formula	space group	system	theory	result
MoW₂O₉	Cmmm	+1.5% uniaxial strain parallel to [001]	GGA-PBEsol	calculated smallest direct gap 1.036 eV
Li3SbAs2Cl2	Fmm2	at 3 GPa	GGA-PBEsol	volume 18 Å³/atom